Crystal & System & Theory & Remark & Result \\
\hline
single Sn adatom at an A step (with a square microfacet) of Zn(0001) & - & transition-state theory on PBEsol with r2SCAN+rVV10's prefactor & the same calculation in r2SCAN+rVV10 missed its lab check on barriers & step-down hop rate per path at 25 °C 440 s⁻¹; step-down hop rate per path at 100 °C 38000 s⁻¹; step-down hop rate per path at 250 °C 6.2e+06 s⁻¹; step-down hop rate per path at 400 °C 1e+08 s⁻¹ \\
silicon (Si) & substitutional indium impurity neighboring a substitutional platinum impurity, net spin 1 μB at charge 0 and 0 μB at charge -1 & DD-r2SCAN & such barriers missed their lab check, and real ones can be far lower & E_b (Marcus), electron capture, q = 0 0.12 eV \\
β-Si₃N₄(0001) with NH₂ and NH coverages of 6.0 and 6.0 nm⁻² & band of the N-C stretch of CH3 bonded to N (mixed with the C-C stretch of CH3 bonded to C; the 3rd highest in wavenumber of 3 such; 2 modes per cell) at the reacting site after the step N-H* + Hf(NEtMe)4 → N-Hf(NEtMe)3* + HNEtMe, 1.5 nm² cell & DFT-PBEsol & not checked against measurements; the product may have lower forms & I_IR per cell (E ⊥ surface) 6.0 km/mol \\
single Ru adatom on 3% biaxially tensile-strained Ag(111) & - & r2SCAN+rVV10 & - & shortest adatom–Ag bond length at the saddle point of the hop with the lowest activation energy 2.62 Å; saddle-point height over the outermost atom of the clean surface, lowest-energy hopping path 1.89 Å; Bader partial charge at the lowest-barrier hop's transition state 0.14 e; magnitude of the adatom's Hirshfeld magnetic moment (spin only) at the easiest hop's transition state 2.81 μ_B \\